DFT results

CoTa2Si2 in C2/m, No. 12 / DFT (r2SCAN) / modulus of rigidity (G): 128 GPa / modulus of elasticity: 325 GPa / Poisson's ratio σ: 0.27 / density: 11.4 g/cm³ / bulk modulus B: 230 GPa / elastic anisotropy index Aᵁ: 0.26
KBiSO4Cl2 in P212121, No. 19 / r2SCAN shifted to the HSE06 gap + spin-orbit coupling / static refractive index n(0): 1.81 / high-frequency relative permittivity: 3.27 / n at 589 nm: 1.86 / birefringence Δn at long wavelengths: 0.065 / double refraction for 589 nm light: 0.082 / Abbe's number: 24
CeAuSn in P63/mmc / DFT (r2SCAN) / density: 9.71 g/cm³
PaCuKTe3 in Cmcm, No. 63 / r2SCAN+rVV10 / electron effective mass: 5.90 m_e
GdNaSiS4 in P21, No. 4 / DFT (r2SCAN) / Gd 5d orbital occupancy per atom: 1.7 / Gd 4f orbital occupancy per atom: 7.1 / band center ε_4f − E_VBM of occupied Gd states: -4.17 eV / Si 3p orbital occupancy per atom: 2.2 / S 3p orbital occupancy per atom: 4.7 / band center ε_3p − E_VBM of occupied S states: -1.86 eV
C7H5Cl2NO in Cc, No. 9 / r2SCAN+rVV10 / computed minimum direct band gap: 4.00 eV
Au2Pd8P in Immm, No. 71 / DFT (r2SCAN) / volume-normalized absorption cross section of a small nanosphere in water (400–700 nm): 19 μm²/μm³ / volume-normalized absorption cross section of a small nanosphere in water (700–1350 nm): 4.4 μm²/μm³
BeAg2SiS4 in I-4, No. 82 / r2SCAN shifted to the HSE06 gap / refractive index at 589 nm (E ⊥ c): 2.51 / refractive index along the c axis at 589 nm: 2.43